Calculated properties

| Crystal | Symmetry | Method | Result |
|---|---|---|---|
| Fe1 Ga1 Sc2 | P4/mmm | DFT (r2SCAN) | 4p orbital population per Ga atom (occupied states) 2.5; Ga 4p-band center vs. E_F (occupied states) -2.22 eV |
| In1 Li4 O6 Os1 | C2 | DFT (r2SCAN) | 2p orbital population per O atom (occupied states) 5.1; centroid of the occupied O 2p PDOS (E_VBM = 0) -3.35 eV |
| As1 F6 I1 Se6 | P2/c | r2SCAN+rVV10 | 4s orbital population per As atom (occupied states) 0.6; centroid of the occupied As 4s PDOS (E_VBM = 0) -11.07 eV; 4p orbital population per As atom (occupied states) 0.9; centroid of the occupied As 4p PDOS (E_VBM = 0) -7.31 eV; 4p orbital population per Se atom (occupied states) 3.8; centroid of the occupied Se 4p PDOS (E_VBM = 0) -2.69 eV |
| Ag1 Cd2 In1 Se4 | I4̄2m | r2SCAN+rVV10 | 4d orbital population per Ag atom (occupied states) 9.9; centroid of the occupied Ag 4d PDOS (E_VBM = 0) -2.96 eV; 4d orbital population per Cd atom (occupied states) 10; centroid of the occupied Cd 4d PDOS (E_VBM = 0) -8.19 eV; 5s orbital population per In atom (occupied states) 1.0; centroid of the occupied In 5s PDOS (E_VBM = 0) -6.40 eV |
| Tl8I4Br3F | C2/m | r2SCAN+rVV10 | 4p orbital population per Br atom (occupied states) 5.3; centroid of the occupied Br 4p PDOS (E_VBM = 0) -2.48 eV; 2p orbital population per F atom (occupied states) 5.6; centroid of the occupied F 2p PDOS (E_VBM = 0) -3.23 eV |
| Co1 O6 Te1 Ti1 | P3̄1c | r2SCAN+U | 3d orbital population per Co atom (occupied states) 7.1; centroid of the occupied Co 3d PDOS (E_VBM = 0) -2.23 eV; 3d orbital population per Ti atom (occupied states) 1.8; centroid of the occupied Ti 3d PDOS (E_VBM = 0) -3.34 eV; 5s orbital population per Te atom (occupied states) 0.7; centroid of the occupied Te 5s PDOS (E_VBM = 0) -9.51 eV |
| Ge1 Pr1 Sc1 | I4/mmm | DFT (r2SCAN) | 4p orbital population per Ge atom (occupied states) 3.3; Ge 4p-band center vs. E_F (occupied states) -2.01 eV |
| Pt4GaSb | P4/mmm | DFT (r2SCAN) | 5s orbital population per Sb atom (occupied states) 1.6; Sb 5s-band center vs. E_F (occupied states) -10.54 eV; 5p orbital population per Sb atom (occupied states) 3.1; Sb 5p-band center vs. E_F (occupied states) -5.09 eV |
| YCu2AlSi | I4mm | DFT (r2SCAN) | 3p orbital population per Si atom (occupied states) 3.3; Si 3p-band center vs. E_F (occupied states) -3.30 eV |
| O8 Sb3 Ta1 | P1 | DFT (r2SCAN) | 2p orbital population per O atom (occupied states) 5.0; centroid of the occupied O 2p PDOS (E_VBM = 0) -3.07 eV |
| Br5 Cd1 K1 Zn1 | C2/c | r2SCAN+rVV10 | 4p orbital population per Br atom (occupied states) 5.7; centroid of the occupied Br 4p PDOS (E_VBM = 0) -1.25 eV |
| Ga1 Ir1 Ta1 | P6̄2m | DFT (r2SCAN) | 5d orbital population per Ta atom (occupied states) 3.9; Ta 5d-band center vs. E_F (occupied states) -3.17 eV; 5d orbital population per Ir atom (occupied states) 7.9; Ir 5d-band center vs. E_F (occupied states) -3.85 eV; 4s orbital population per Ga atom (occupied states) 1.1; Ga 4s-band center vs. E_F (occupied states) -7.99 eV |
| Ag2 Ba3 Ge3 | Cmcm | DFT (r2SCAN) | 4p orbital population per Ge atom (occupied states) 3.6; Ge 4p-band center vs. E_F (occupied states) -1.64 eV |
| Au1 Cu1 Zr6 | Pm3̄ | DFT (r2SCAN) | 4d orbital population per Zr atom (occupied states) 3.2; Zr 4d-band center vs. E_F (occupied states) -1.27 eV; 3d orbital population per Cu atom (occupied states) 9.6; Cu 3d-band center vs. E_F (occupied states) -3.00 eV; 5d orbital population per Au atom (occupied states) 9.4; Au 5d-band center vs. E_F (occupied states) -5.14 eV |
| Br2 Cs2 I2 Mg1 | I4/mmm | r2SCAN+rVV10 | 5p orbital population per Cs atom (occupied states) 6.0; centroid of the occupied Cs 5p PDOS (E_VBM = 0) -7.39 eV; 5p orbital population per I atom (occupied states) 5.7; centroid of the occupied I 5p PDOS (E_VBM = 0) -1.34 eV; 4p orbital population per Br atom (occupied states) 5.8; centroid of the occupied Br 4p PDOS (E_VBM = 0) -1.48 eV |
| In1 Sc1 Zn2 | Cmcm | DFT (r2SCAN) | 5p orbital population per In atom (occupied states) 3.0; In 5p-band center vs. E_F (occupied states) -2.96 eV |